Computed values

* Am2Pd2Zn (Immm, orthorhombic): r2SCAN volume per atom 21.9 Å3/atom
* BaAlSn2 (Cmcm): r2SCAN Fermi-level DOS projected onto Ba 5d orbitals (per eV per Ba atom) 0.30, Fermi-level DOS projected onto Al 3p orbitals (per eV per Al atom) 0.19, Fermi-level DOS projected onto Sn 5s orbitals (per eV per Sn atom) 0.068, Fermi-level DOS projected onto Sn 5p orbitals (per eV per Sn atom) 0.36
* Tl4SnS4 (P21/c): r2SCAN+rVV10 ∂E_g/∂p -102 meV/GPa, calculated derivative of the band gap with respect to ln V 2.58 eV, calculated change in the smallest direct energy gap per unit volumetric strain 2.75 eV, modulus of hydrostatic compression 25.2 GPa
* NiMn2Se3 (P21/m): r2SCAN+rVV10 max. atomic-sphere spin moment m_s 4.14 μ_B
* KBaUCl6 (P-31c): r2SCAN+U mean Bader effective charge Q_B of K 0.89 e, mean Bader effective charge Q_B of Ba 1.63 e, mean Bader effective charge Q_B of U 2.14 e, mean Bader effective charge Q_B of Cl -0.78 e
* HfRh5In4 (P4/mmm, tetragonal): r2SCAN average QTAIM atomic volume of Hf 12.4 Å3, average QTAIM atomic volume of Rh 18.6 Å3, average QTAIM atomic volume of In 15.3 Å3
* FrTl3Br8 (P-3m1, trigonal): r2SCAN+rVV10 occupation n_6s per Tl atom 1.4, occupied Tl 6s band center relative to the valence band maximum -4.49 eV, occupation n_6p per Tl atom 1.2, occupation n_4p per Br atom 5.4, occupied Br 4p band center relative to the valence band maximum -0.93 eV
* Rb2PbIn2O6 (C2/m): r2SCAN E(VB) − E(VB−1) 0.00 eV
* C6H12CaO12S2 (P-1, triclinic): r2SCAN+rVV10 shifted to the HSE06 gap refractive index at 589 nm in a direction 8° from the a axis 1.52, refractive index at 589 nm for light polarized at 18° to b 1.69, refractive index at 23° from [001] at a wavelength of 589 nm 1.76
* Li3MnTi2Se6 (P-1): r2SCAN shortest Ti–Se distance 2.54 Å, shortest Mn–Se distance 2.66 Å, shortest Li–Se distance 2.71 Å
* Sr2NpPuN4 (P2/m, monoclinic): r2SCAN shortest Np–N distance 2.39 Å, shortest Pu–N distance 2.40 Å, shortest Sr–N distance 2.71 Å
* KSrB12 (Fm-3m, cubic): r2SCAN B–B nearest-neighbor distance 1.69 Å, shortest K–B distance 3.08 Å, shortest Sr–B distance 3.08 Å
* KMnAsCl6 (P312): r2SCAN+U+rVV10 energy above the hull (EAH) 57 meV/atom, ρ 2.57 g/cm³
* Rh2VGe (I4/mmm, tetragonal): r2SCAN E_form -0.54 eV atom⁻¹
* MnS3O9 (Cc, monoclinic): r2SCAN+U E_form -1.49 eV atom⁻¹
* VCoRu2 (P4/mmm, tetragonal): r2SCAN mean Bader effective charge Q_B of V 1.17 e, mean Bader effective charge Q_B of Co -0.12 e, mean Bader effective charge Q_B of Ru -0.52 e